DFT results

In the lab, WO2 (P21/c) shows a work function of 4.95 eV. OFR2 predicts that the (101) surface of rutile WO2 in P42/mnm (4.7 Å film) has an E_vac − EF of 3.87 eV.